reaction Ni(CH2CCH2)* → Ni* + CH2CCH2* on Ni-terminated δ-Ni2Si(100) (axes b < a < c); rev-vdW-DF2 (remark: this method missed its lab check); activation energy (Ea) relative to the adsorbed reactant state: 0.40 eV
clean (100)-oriented TiN surface, tricarbonyl(2,3-dimethylbutadiene)ruthenium adsorbed on a full inhibitor layer of bis(dimethylamino)dimethylsilane (bound by SiMe2(NMe2)2 → SiC4H12N* + C2H6N*; 1.1 per nm²), 1.78 nm² cell; r²SCAN+rVV10 (remark: not checked against measurements); energy of molecular adsorption, with negative values meaning bound: -1.07 eV
wurtzite GaN (P63mc), interstitial W, in its lowest form at each charge; r2SCAN (remark: not checked against measurements); transition level (3+/4+) above Ev: 0.34 eV; rate of change with pressure of ET − EV for the (+4/+3) level: -10 meV/GPa; pressure derivative of the (+4/+3) level depth below the conduction-band minimum: 46 meV/GPa
a-Al2O3 with a surface OH coverage of 7.2 per nm², reaction WF6 → WF5* + F* at a full inhibitor layer of acetic acid (bound by AcOH + OH* → C2H3O2* + H2O; 5.4 per nm²), less one molecule per cell,, 1.11 nm² cell; ωB97M-V//r²SCAN+rVV10 (remark: not checked against measurements; a higher saddle may lie on the way; a surface atom is drawn up, over an unknown barrier; one patch of a glass that a learned potential made; the reference layer relaxed to a lower form; the slab has a lower form; the top may be a constrained point on the way into the layer); transition-state energy relative to the separated reactants: 2.06 eV; change in transition-state energy due to the inhibitor (inhibited − uninhibited, most favorable site on each): 3.61 eV
a-SiO2 with a surface OH coverage of 4.1 per nm², tetrakis(dimethylamido)hafnium adsorbed on a full inhibitor layer of 1,3-diisopropylimidazol-2-ylidene (bound by IiPr + H* → C9H17N2*; 0.7 per nm²), 1.45 nm² cell, gas at 10 Pa; transition-state theory on ωB97M-V//r²SCAN+rVV10 (remark: not checked against measurements; one patch of a glass that a learned potential made; the slab has a lower form; with estimated vibrations); log10(equilibrium coverage) of the molecularly adsorbed species at 250 °C, as a fraction of sites and with reactions neglected: -4.4
bare Mo(110), reaction Ru(tmm)(CO)3 → Ru(tmm)(CO)2* + CO* (Ru(tmm)(CO)3 = tricarbonyl(trimethylenemethane)ruthenium) at a full inhibitor layer of 3-hexyne (bound by hexyne → C6H9* + ½ H2; 3.3 per nm²), 1.54 nm² cell; rev-vdW-DF2//r²SCAN+rVV10 (remark: not checked against measurements); reaction energy from the separated reactants to the adsorbed products: -0.26 eV
the reaction cyclo[CH2CH2CH2CHCH]* → cyclo[CH2CH2CHCHCH]* + H* on Al-terminated Al3Ta(110); RPBE//rev-vdW-DF2; transition-state energy relative to the gas-phase reactant: 1.51 eV
gas-phase reaction BCl3(C2H4) → BCl3 + C2H4; ωB97M-V//PBE0-D3(BJ) (remark: this method missed its lab check; a ligand is only loosely held); bond dissociation enthalpy at 298 K: 7.1 kJ mol⁻¹; reaction Gibbs free energy at 298 K and 1 bar: -23 kJ mol⁻¹; reaction Gibbs free energy at 500 K and 1 bar: -48 kJ mol⁻¹; reaction Gibbs free energy at 700 K and 1 bar: -73 kJ mol⁻¹
O vacancy close to the interface between Al2O3 and 4H-SiC(0001), 2.2 Å into the amorphous Al2O3 from interface 2, the C face, (000-1), of 4H-SiC against Al2O3, at a site bonded to 3 Al; TASK (remark: one site in one model; includes a wider rearrangement of the stack; not converged with the cell's size; a lower structure may be missing; the same calculation in HSE06 missed its lab check); U_eff (q = +1): -0.03 eV
TS2 for H3PO4-assisted Si–N hydrolysis of Si(OH)3-N(CH3)2 (SiCN cluster model) in water, 3 further explicit waters, etchant at 1 mol/L, associative path; at this point: H transfer; ωB97M-V/SMD//B3LYP-D4; Si-N Wiberg bond order (bond to the leaving group): 0.40; intrinsic atomic orbital partial charge on the central silicon atom: 1.85 e; IAO-derived partial atomic charge on the N being displaced: -0.47 e
Lu-doped wurtzite Al0.75Sc0.25N with Lu on 2.08% of cation sites, stress-free, one quasi-random Al35Sc12LuN48 cell, single domain; HSE06 (remark: not checked against measurements); stiffness coefficient C11: 327 GPa; stiffness coefficient C12: 146 GPa; stiffness coefficient C13: 130 GPa; stiffness coefficient C33: 243 GPa; stiffness coefficient C44: 105 GPa
atomic O adsorbed on bare tetragonal SrTiO3(001), SrO-ended, coverage 0.83 per nm²; rev-vdW-DF2//r²SCAN+rVV10 (remark: not checked against measurements; the real surface's reconstruction is left out); ΔE_ads (negative means binding): -3.33 eV; E_ads (vs. ½ O2): -0.25 eV